Simulation summary

transition-state theory on r2SCAN+rVV10 (no better than guessing on published processes) predicts that the initial uptake of tricarbonyl(trimethylenemethane)ruthenium after the inhibitor butanethiol (100 Pa; a full layer wherever it stays) on bare TiN(100) surface versus an amorphous SiO$_2$ surface with 4.1 OH per nm² (precursor at 10 Pa) (remark: this method missed its lab check on sticking probabilities; first steps on ideal surfaces, not a film's selectivity; one patch of a glass that a learned potential made; the limits are for a further step that takes 1 s or no time; the reference surface relaxed to a lower form; the slab has a lower form; this approach missed its lab check on selectivity; uptake on TiN(100) may be too low) has a lower bound on log10 of the TiN(100):SiO$_2$ uptake-rate ratio at 250 °C of -45.3, a lower bound on log10 of the TiN(100):SiO$_2$ uptake-rate ratio at 350 °C of -38.1, an upper limit of log10 of the uptake rate on TiN(100) over that on SiO$_2$ at 250 °C of -43.8 and an upper limit of log10 of the uptake rate on TiN(100) over that on SiO$_2$ at 350 °C of -34.8.